According to vdW-DF2, URu2Si2 [#139] has a spin contribution to the U magnetic moment of 2.27 μ_B. As measured, it has an ordered moment of 0.03 μB (for U, low temperature ordered moment).

At the GGA-PBEsol level, UAs2 [#129] shows a spin contribution to the U magnetic moment of 1.28 μ_B. When UAs2 (P4/nmm) is measured, the ordered moment is 1.6 μB (tetragonal, for U, neutron diffraction).

According to rev-vdW-DF2, UB4 [#127] has a spin contribution to the U magnetic moment of 0.00 μ_B.

At the r²SCAN0 level, U3Si [#140] shows a spin contribution to the U magnetic moment of 2.59 μ_B.